DFT results

With r²SCAN, we obtain for tetragonal Ge1 Ta1 Tm1 (space group P4/nmm) a D_calc of 11.48 g/cm^3, an energy relative to competing phases of -7 meV per atom and a density of states at the Fermi level of 0.35 per eV per atom.

With r²SCAN+rVV10, we obtain for trigonal Cd1 Mg1 S1 Te1 (space group P3m1) a D_calc of 4.33 g/cm^3, an energy relative to competing phases of 149 meV per atom and an E_coh of 3.14 eV atom⁻¹.

Calculations on tetragonal Dy3 Mg1 Mn4 Si4 (space group P4mm) with r²SCAN yield a D_calc of 6.28 g/cm^3, an energy relative to competing phases of 41 meV per atom and a density of states at the Fermi level of 0.57 per eV per atom.

With r²SCAN, we obtain for ruarsite (RuAsS) a D_calc of 7.09 g/cm^3, an energy relative to competing phases of -21 meV per atom and an E_coh of 4.64 eV atom⁻¹. When it is measured, the density is 7.08 g/cm³ (ruarsite).

Calculations on monoclinic Ge1 Mg2 N4 Si1 (space group Pc) with r²SCAN+rVV10 yield a D_calc of 3.84 g/cm^3, an energy relative to competing phases of 3 meV per atom and an E_coh of 5.07 eV atom⁻¹.

Calculations on orthorhombic As4 Mn5 (space group Cmc2₁) with r²SCAN yield a D_calc of 6.13 g/cm^3, an energy relative to competing phases of 22 meV per atom, an E_coh of 3.48 eV atom⁻¹ and a density of states at the Fermi level of 0.35 per eV per atom.

With r²SCAN, we obtain for orthorhombic Co1 Ga2 Y1 (space group Cmmm) a D_calc of 6.66 g/cm^3, an energy relative to competing phases of 35 meV per atom, an E_coh of 4.17 eV atom⁻¹ and a density of states at the Fermi level of 0.47 per eV per atom.

With r²SCAN, we obtain for orthorhombic Ca2 O4 Ti1 (space group Pbam) a D_calc of 3.77 g/cm^3, an energy relative to competing phases of 43 meV per atom and an E_coh of 6.23 eV atom⁻¹.

Calculations on tetragonal Ba1 I4 Li2 (space group I4̄2d) with r²SCAN yield a D_calc of 4.03 g/cm^3, an energy relative to competing phases of 32 meV per atom and an E_coh of 3.12 eV atom⁻¹.

With r²SCAN, we obtain for hexagonal Lu6 Mo1 Sb2 (space group P6̄2m) a D_calc of 9.91 g/cm^3, an energy relative to competing phases of -44 meV per atom, an E_coh of 4.67 eV atom⁻¹ and a density of states at the Fermi level of 0.25 per eV per atom.

Calculations on orthorhombic Co2 Cu1 Ge2 (space group Pmma) with r²SCAN yield a D_calc of 8.63 g/cm^3, an energy relative to competing phases of 24 meV per atom, an E_coh of 4.27 eV atom⁻¹ and a density of states at the Fermi level of 0.41 per eV per atom.

With r²SCAN, we obtain for orthorhombic Ag2 Sc5 Si8 (space group Imm2) a D_calc of 4.22 g/cm^3, an energy relative to competing phases of 166 meV per atom, an E_coh of 4.63 eV atom⁻¹ and a density of states at the Fermi level of 0.45 per eV per atom.